First-principles data

crystal & symmetry & system & method & cell volume per atom [A^3/atom] \\
\hline
Au5Ag4Sb & P3m1 & at 16 GPa & SOGGA & 17.6 \\